Simulation summary

| Formula | Case | Theory | Remark | G(TS1) − G(separated reactants) for Ga–F formation at 25 °C [kJ mol⁻¹] |
|---|---|---|---|---|
| cleavage of the Ga–N bond by HF in water for the Ga(OH)₂(H₂O)-NHGa(OH)₂(H₂O) cluster model of GaN | 3 further explicit waters, etchant at 1 mol/L, a path on which the metal first binds the new group | LC-ωPBE-D3(BJ)/SMD//B3LYP-D4 | this method missed its lab check; includes the metal's uptake of water; the metal may hold too few waters; forms with a further bridge, which can be much lower, were left out | 4.1 |